Simulation summary

Formula & System & Theory & Remark & Most stable defect charge state with the Fermi energy at the top of the silicon valence band [e] & Stable charge state at the Si CBM [e] \\
\hline
H interstitial near the interfaces of a HfO2/SiO2/Si(110) gate stack & 1.7 Å into the amorphous SiO2 from interface 4, the lower (110) face of Si against SiO2, bonded to 1 O at charge +1, bonded to 2 Hf at charge -1 & hybrid DFT (HSE06) & one site in one model; shallow levels aren't counted; its depth differs with its charge & 1 & -1 \\
H interstitial near the SiO2–Si(111) interface & site in a-SiO2 at 5.3 Å from interface no. 2, bound to 1 O in the +1 state and to 1 Si in the -1 state & DFT (r2SCAN) & one site in one model; shallow levels aren't counted & 1 & -1 \\
near-interface N vacancy in Si4O5N2/Si(001) & at a depth of 2.1 Å in amorphous Si4O5N2 from interface 1, 3-fold coordinated by Si & hybrid DFT (HSE06) & one site in one model; shallow levels aren't counted; the defect moves or rebonds away from this site; includes a wider rearrangement of the stack & 1 & -1 \\